Formula; Space group; System; measured; Method; Remark; Result
YbTe; Fm-3m, no. 225; -; optical gap 1.8 eV (optical absorption); HSE06 hybrid DFT; 4f levels left out; theoretical band gap 2.2 eV
Cu2InAlO4; P-3m1; -; -; SevenNet-0 (machine-learned potential); -; volume 12 Å³ per atom
WTi3C4; R-3m, no. 166; -; -; GGA-PBEsol; -; volume 10 Å³ per atom
Au2BiCl; R3m; -; -; r2SCAN meta-GGA; -; volume 28 Å³ per atom
ZnBeSeTe; P3m1, no. 156; -; -; r2SCAN meta-GGA; without LO-TO splitting; highest zone-center phonon 500 cm⁻¹
Hf3TiO8; I-42m, no. 121; at p = 12 GPa; -; PET-OMAD-S+D3(BJ) (machine-learned potential); -; volume 10 Å³ per atom
SnO; -; ultrathin sheet, uniaxial strain εxx = -1%, x ∥ shortest lattice vector; -; WC; -; theoretical smallest direct gap 3.224 eV
Rb2MnNiF8; P2_1/c, no. 14; -; -; PBE+U; -; largest spin moment on one atom 3.090 μB
SnSiO4; I-4; on the lattice of GeSiO4; -; PW91; -; electron effective mass 0.55 electron masses
Cu2Ga3Al3; P-4m2, no. 115; -; -; GGA-PBE; -; density of states within about 0.2 eV of the Fermi level 0.329 states/eV per atom
InGa2As2Sb; P3m1; +2% biaxial strain in the (10-10) plane; -; DFT-LDA; doubtful; density of states within about 0.2 eV of the Fermi level 0.032 states/eV per atom
ScNbGe2; Pmn2_1, no. 31; biaxial ε∥ = +1.5%, (100) plane; -; MACE-MPA-0 (machine-learned potential); -; "energy relative to the unstrained cell 4.891 meV/atom; mean in-plane stress, positive in tension 2.856 GPa"
InAl2BSb4; P3m1, no. 156; -; -; PET-MAD-S 1.6 (machine-learned potential); -; "elastic constant C44 24.68 GPa; Poisson's ratio (Hill average) 0.274; Vickers hardness (empirical estimate) 4.341 GPa; longitudinal speed of sound in a polycrystal 4.311 km/s; transverse speed of sound in a polycrystal 2.407 km/s; elastic Debye temperature 263.1 K"
Yb; P6_3/mmc, no. 194; -; -; r²SCAN+D3(BJ); doubtful; density of states within about 0.2 eV of the Fermi level 0.821 states/eV per atom
Lu3CuS3Te2; P-62m, no. 189; biaxial ε∥ = +3%, (10-10) plane; -; DFT-LDA; doubtful; hole mass (harmonic mean over directions) 1.090 m_e
Hf4Co7Ge6; Im-3m; -; -; GGA-PBE; -; lattice constant a 7.839 Å